Simulation summary

We ran HSE06 ΔSCF on r²SCAN geometries on an In atom (with a share of the trapped electrons; neighbours O at 2.16, 2.30, 2.33 and 2.42 Å; nearest metal Zn at 2.66 Å; 3.46 Å from the defect) at interstitial H (charge -1; as a hydroxyl; nearest metals Zn at 2.3 Å, Zn at 2.6 Å, Zn at 2.6 Å, In at 2.7 Å and Zn at 2.9 Å) in InGaZnO4 quenched into the amorphous state at 3 K ps⁻¹ (remark: not checked against measurements; a learned potential made the glass; metals trap two of the electrons, and in HSE06 such forms are almost never as stable as charge +1; includes a lasting rearrangement of the glass; without the cell's charged background, about 0.2 eV higher per unit of positive charge) and found that its core-level In 3d binding-energy shift (relative to its element's mean in the defect-free film) is -0.15 eV.